Calculated properties

zinc-blende AsGa, Ag replacing Ga, Δμi = 0 for all elements, relative to the elemental phases
functional: r2SCAN with HSE06 band edges
remark: not checked against measurements
formation energy with the Fermi level at midgap: 2.35 eV
stable charge state q at midgap EF: -2 e

cubic O₃SrTi in #221, B replacing Ti, Δμi = 0 for all elements, relative to the elemental phases
functional: HSE06
remark: a hybrid suits this metal reservoir poorly; not checked against measurements
formation energy with the Fermi level at midgap: 4.84 eV
stable charge state q at midgap EF: -1 e
formation energy (charge +3, Fermi level at VBM): 2.48 eV
formation energy (charge -1, Fermi level at VBM): 6.51 eV

zinc-blende ZnSe in F-43m, Sb on Se's site, with the pure elements as reservoirs
functional: r2SCAN with HSE06 band edges
remark: not checked against measurements
formation energy with the Fermi level at midgap: 2.65 eV
stable charge state q at midgap EF: -1 e

3C-CSi, Cl replacing C, Δμi = 0 for all elements, relative to the elemental phases
functional: HSE06
remark: not checked against measurements
formation energy with the Fermi level at midgap: 3.48 eV
stable charge state q at midgap EF: 3 e
formation energy (charge +3, Fermi level at VBM): 0.14 eV
formation energy (charge +2, Fermi level at VBM): 1.53 eV
formation energy (charge +1, Fermi level at VBM): 3.26 eV

B4 OZn, Cd replacing Zn, Δμi = 0 for all elements, relative to the elemental phases
functional: rev-vdW-DF2 with HSE06 band edges
remark: not checked against measurements
formation energy with the Fermi level at midgap: 1.21 eV
stable charge state q at midgap EF: 0.00 e

hexagonal GaN, H replacing N, Δμi = 0 for all elements, relative to the elemental phases
functional: rev-vdW-DF2 with HSE06 band edges
remark: not checked against measurements
formation energy with the Fermi level at midgap: 2.94 eV
stable charge state q at midgap EF: 2 e

2H-MoS₂, Se replacing S, Δμi = 0 for all elements, relative to the elemental phases
functional: rev-vdW-DF2 with HSE06 band edges
remark: not checked against measurements
formation energy with the Fermi level at midgap: 0.39 eV
stable charge state q at midgap EF: 0.00 e

C in Fd-3m, Ag on C's site, with the pure elements as reservoirs
functional: HSE06
remark: not checked against measurements
formation energy with the Fermi level at midgap: 14.88 eV
stable charge state q at midgap EF: 0.00 e
formation energy (charge +2, Fermi level at VBM): 13.08 eV
formation energy (charge +1, Fermi level at VBM): 13.46 eV
formation energy (charge 0, Fermi level at VBM): 14.88 eV
formation energy (charge -1, Fermi level at VBM): 18.25 eV

CuAu-ordered Ga₀.₅Al₀.₅As, Mo replacing Ga, ordered alloy, elemental reference states for all atomic chemical potentials
functional: rev-vdW-DF2 with HSE06 band edges
remark: not checked against measurements
formation energy with the Fermi level at midgap: 3.00 eV
stable charge state q at midgap EF: 0.00 e

hafnon (HfO₄Si), Ge replacing Si, Δμi = 0 for all elements, relative to the elemental phases
functional: rev-vdW-DF2 with HSE06 band edges
remark: not checked against measurements
formation energy with the Fermi level at midgap: 4.05 eV
stable charge state q at midgap EF: 0.00 e

anatase O₂Ti in #141, Ta interstitial, Δμi = 0 for all elements, relative to the elemental phases
functional: rev-vdW-DF2 with HSE06 band edges
remark: a lower state may be missing; an unsure finite-size correction; not checked against measurements
formation energy with the Fermi level at midgap: -6.59 eV
stable charge state q at midgap EF: 5 e

2H-WS2 in P63/mmc, interstitial Ta, with the pure elements as reservoirs
functional: rev-vdW-DF2 with HSE06 band edges
remark: a lower state may be missing; not checked against measurements
formation energy with the Fermi level at midgap: 4.77 eV
stable charge state q at midgap EF: 2 e

monoclinic Ga₂O₃, Cl replacing O, Wyckoff position 4i, 3-fold coordinated by Ga at 1.91 Å on average, Δμi = 0 for all elements (elemental references)
functional: rev-vdW-DF2 with HSE06 band edges
remark: not converged with the cell's size; not checked against measurements
formation energy with the Fermi level at midgap: 1.74 eV
stable charge state q at midgap EF: 1 e

GaInO₄Zn in #160, Si replacing Zn, Δμi = 0 for all elements, relative to the elemental phases
functional: r2SCAN with HSE06 band edges
remark: not checked against measurements
formation energy with the Fermi level at midgap: -5.12 eV
stable charge state q at midgap EF: 2 e

zinc-blende AlAs, H interstitial, Δμi = 0 for all elements, relative to the elemental phases
functional: HSE06
remark: not checked against measurements
formation energy with the Fermi level at midgap: 1.43 eV
stable charge state q at midgap EF: -1 e
formation energy (charge +1, Fermi level at VBM): 0.42 eV
formation energy (charge -1, Fermi level at VBM): 2.48 eV

Cu2O in Pn-3m, Cd on Cu's site, with the pure elements as reservoirs
functional: rev-vdW-DF2 with HSE06 band edges
remark: not converged with the cell's size; not checked against measurements
formation energy with the Fermi level at midgap: 0.58 eV
stable charge state q at midgap EF: 1 e

polar orthorhombic O₂Zr, C interstitial, Δμi = 0 for all elements, relative to the elemental phases
functional: HSE06
remark: a lower state may be missing; not checked against measurements
formation energy with the Fermi level at midgap: 4.50 eV
stable charge state q at midgap EF: 4 e
formation energy (charge +4, Fermi level at VBM): -6.55 eV
formation energy (charge +2, Fermi level at VBM): -0.82 eV
formation energy (charge 0, Fermi level at VBM): 6.00 eV
formation energy (charge -1, Fermi level at VBM): 9.50 eV

FeSi-type RuSi in P213, Te on Si's site, with the pure elements as reservoirs
functional: rev-vdW-DF2 with HSE06 band edges
remark: an unsure finite-size correction; not checked against measurements
formation energy with the Fermi level at midgap: 3.29 eV
stable charge state q at midgap EF: 2 e

zinc-blende Ge₀.₅Si₀.₅, N interstitial, Δμi = 0 for all elements, relative to the elemental phases
functional: HSE06
remark: a lower state may be missing; not checked against measurements
formation energy with the Fermi level at midgap: 2.00 eV
stable charge state q at midgap EF: 0.00 e
formation energy (charge +1, Fermi level at VBM): 1.64 eV
formation energy (charge 0, Fermi level at VBM): 2.00 eV
formation energy (charge -1, Fermi level at VBM): 2.62 eV

cubic AsB in #216, Ga replacing B, Δμi = 0 for all elements, relative to the elemental phases
functional: r2SCAN with HSE06 band edges
remark: not checked against measurements
formation energy with the Fermi level at midgap: 1.01 eV
stable charge state q at midgap EF: 0.00 e

α-GeTe in #160, As interstitial, Δμi = 0 for all elements, relative to the elemental phases
functional: r2SCAN+rVV10 with HSE06 band edges
remark: a lower state may be missing; not checked against measurements
formation energy with the Fermi level at midgap: 2.02 eV
stable charge state q at midgap EF: -1 e

1T-HfS₂ in #164, As replacing Hf, Δμi = 0 for all elements, relative to the elemental phases
functional: rev-vdW-DF2 with HSE06 band edges
remark: not checked against measurements
formation energy with the Fermi level at midgap: 4.62 eV
stable charge state q at midgap EF: -1 e

tetragonal PbTiO3 in P4mm, interstitial Al, with the pure elements as reservoirs
functional: r2SCAN with HSE06 band edges
remark: a lower state may be missing; not checked against measurements
formation energy with the Fermi level at midgap: -2.14 eV
stable charge state q at midgap EF: 3 e

Al₇BN₈ in #8, O interstitial, ordered alloy, elemental reference states for all atomic chemical potentials
functional: HSE06
remark: a lower state may be missing; the guest may have taken a host atom's site; not checked against measurements
formation energy with the Fermi level at midgap: -1.45 eV
stable charge state q at midgap EF: 0.00 e
formation energy (charge +2, Fermi level at VBM): -4.20 eV
formation energy (charge +1, Fermi level at VBM): -3.22 eV
formation energy (charge 0, Fermi level at VBM): -1.45 eV